First-principles data

When the gas-phase oxidative addition of Si2H6 to RuH2(PF3)3 to form RuH2(SiH3)2(PF3)3 is calculated with ωB97X-D3(BJ), the ΔS‡(298 K, 1 bar) relative to separated reactants on the singlet surface is -180.5 J/(mol K) and the vibrational zero-point component of Δ‡H on the singlet PES referenced to the separated reactants is 6.9 kJ mol⁻¹.

When an O atom (bonded to 3 In; 2.37 Å from the defect) at an O vacancy (charge +2; the missing O was bonded to 1 In, 1 Ga and 1 Zn; nearest metals In at 2.1 Å, Ga at 2.1 Å, Zn at 2.4 Å, In at 3.2 Å and Ga at 3.3 Å) in amorphous In-Ga-Zn oxide (In:Ga:Zn = 3:1:1) is calculated with HSE06 on r²SCAN geometries (remark: such values missed their lab check; a learned potential made the glass), the oxygen-17 quadrupolar coupling C_Q is 5.23 MHz.

We ran r²SCAN+rVV10 on rev-vdW-DF2 geometries on an ordered monolayer of the amine C4H11N (R-NH2 → RNH2*, R = butyl) on pristine Nb(110) (surface density 5.21 molecules per nm², 2 in each cell) (remark: this kind of calculation missed its lab check; such changes were mostly too negative) and found that its work function shift ΔΦ on coating is -2.99 eV.

When the etch step (*Ge)(*GeH)2Ge• + CH3F(g) → (*Ge)(*GeH)2GeF + CH3(g) (the dangling bond taking F from CH3F) on Ge(110):H (1 H per top Ge) (1.36 nm² surface cell) is calculated with rev-vdW-DF2//r²SCAN+rVV10 (remark: not checked against measurements), the initial-state adsorption energy Ead (negative for binding) is -0.17 eV, the reaction energy ΔEr (free reactants → free products) is 0.18 eV, the energy of the adsorbed products relative to the separated reactants is 0.04 eV and the desorption energy of the gas-phase product is 0.14 eV.